- sodium gold oxide (NaAuO2) in Cmcm, Ni(Au) defect, 1 in every 8 substituted: r²SCAN substitution energy -1.68 eV
- HgInPSe in R3m, (11-20) surface, 10.5 Å film: r2SCAN+SOC ionization energy 5.51 eV
- SrLuCuSe3 in Cmcm, Cd substituting for Cu, 1 in 6: r²SCAN lattice parameter a 4.064 angstrom, cell parameter along the b axis 13.61 angstrom, unit-cell edge length c 10.47 angstrom, average distance from the dopant site to its 4 nearest neighbors 2.587 angstrom, per-atom volume change ΔV/V0 1.523 %
- Al6As5Sb in R3, V(Al)^× defect (site 4 of 4), relative to the pure elements, supercell of 48 atoms: r2SCAN-L defect formation enthalpy ΔHf 4.29 eV